Simulation summary

Formula & Symmetry & System & Functional & Remark & Lowest optical phonon frequency at Γ (imaginary shown as negative) [1/cm] \\
\hline
scandium oxide & R3m, #160 & - & PBEsol & - & 137.4 \\
SnAsBr & P3m1, #156 & - & rVV10 & - & 22.11 \\
In$_{2}$SeS & P$\bar{6}$m2, #187 & - & PET-MAD-S 1.6+D3(BJ) (machine-learned potential) & - & 20.15 \\
BiP4TaO10 & Pc & - & MACE-MPA-0 (machine-learned potential) & - & 25.00 \\
ThNi2H2 & P6/mmm & - & PBEsol & - & 112.6 \\
C & Fd-3m & +1% biaxial strain in the (111) plane, other dimensions held & PBE & - & 1262 \\
GeNbCSn & Pmm2, #25 & - & PET-OMat-S (machine-learned potential) & doubtful: it relaxed to a cell whose proportions differ from the given one's by over 8% & 40.83 \\
In5PAs4 & I-4 & +2% biaxial strain in the (001) plane & PBE+D3(BJ) & - & 57.16 \\
Ni$_{7}$Ru & Fm$\bar{3}$m, #225 & - & PBEsol & - & 127.7 \\
FeTeS & Pmn2$_{1}$, #31 & +6.75% shear, axes [001] and [100] & PET-OMat-S+D3(BJ) (machine-learned potential) & - & 126.6 \\
AgInHf2O6 & P4/mmm & - & SevenNet-l3i5 (machine-learned potential) & - & -186.8 \\
L10 NiZn & P4/mmm & +1% biaxial strain in the (001) plane & PET-MAD-S 1.6 (machine-learned potential) & - & 230.7 \\
wurtzite InP & P63mc & - & GFN1-xTB (tight binding) & - & 46.33 \\
WMoO4 & P-6m2 & -1% uniaxial strain along [1-100] & LDA & - & 33.02 \\
niobium oxide arsenate & P4/nmm, #129 & - & MACE-MPA-0 (machine-learned potential) & - & -63.70 \\
Nb$_{6}$AlSiC$_{4}$ & P$\bar{6}$m2, #187 & - & PET-MAD-S 1.6 (machine-learned potential) & - & 74.88 \\